Simulation summary

DFT (r2SCAN) predicts that the (041) surface of orthorhombic Ba$_{5}$In$_{2}$Sb$_{6}$ [Pbam, no. 55] (remark: on (041), N next to Ba, H to Sb) has a r2SCAN dissociative adsorption energy of NH$_{3}$ (adjacent fragments) of -0.30 eV. DFT (r2SCAN) predicts that the (001) surface of tetragonal UFeGa$_{5}$ [P4/mmm, no. 123] (remark: on (001), next to Fe and Ga) has a r2SCAN dissociative adsorption energy of NH$_{3}$ (adjacent fragments) of -0.71 eV. DFT (r2SCAN) gives the (001) surface of orthorhombic Ba$_{2}$AlSi [Amm2, no. 38] (remark: on the second side of (001), N next to Ba, H to Si) a r2SCAN dissociative adsorption energy of NH$_{3}$ (adjacent fragments) of -1.01 eV. DFT (r2SCAN) predicts that the (11-20) surface of rhombohedral Fe$_{4}$CoAl$_{2}$ [R-3m, no. 166] (remark: on (11−20), nearest to Co and Fe) has a r2SCAN dissociative adsorption energy of NH$_{3}$ (adjacent fragments) of -1.09 eV.